Computed values

formula; space group; case; method; remark; lattice thermal conductivity at 300 K (1e21 defects/cm³) [W/(m K)]
3C-SiC; F-43m; Au on Si's site, neutral, 3 unpaired electrons; PBEsol (partly with r²SCAN force constants) + T-matrix and Boltzmann transport; "the same calculation in r2SCAN missed its lab check; leaves out scattering by the defect's spin or reorientation; rough, as it's largely extrapolated to long waves; from a small supercell, whose images affect the defect strongly"; 40.6